amorphous InGaZnO4 (cooled at 270 K/ps), O atom (bonded to 1 In, 1 Ga and 1 Zn; 3.92 Å from the defect) at an O vacancy holding one H (charge -1; as H on metal; the missing O was bonded to 2 In and 1 Ga; nearest metals Zn at 1.7 Å, In at 2.0 Å, In at 2.5 Å, Zn at 3.0 Å and Ga at 3.5 Å) / DFT-r2SCAN (remark: not checked against measurements; a learned potential made the glass; it may ionize in a larger cell; metals trap two of the electrons, and in HSE06 such forms are almost never as stable as charge +1; without the cell's charged background, about 0.2 eV higher per unit of positive charge; with the core hole its sign may differ) / ΔE_B(O 1s, initial state) with respect to the pristine-film O average: -0.44 eV / O 1s BE shift (initial state only, same atom, defective minus pristine): -0.03 eV